Calculated properties

Compound	Space group	Functional	G [GPa]	Elastic modulus (E) [GPa]	Lateral contraction ratio ν	Volumetric mass density [g cm⁻³]	Incompressibility K [GPa]	Universal anisotropy
ordered Sn2Sb0.5As2.5	I4/mmm	r2SCAN	40.7	103	0.26	6.74	71.9	0.86
C10H16ClN	P21	r2SCAN+rVV10	3.7	9.9	0.33	1.15	9.9	0.69
C13H14Co	Pc	r2SCAN+rVV10	7.9	19.8	0.25	1.67	12.8	1.0
CaBi2O6	P42/mnm	r2SCAN	57.7	150	0.30	7.24	123	2.6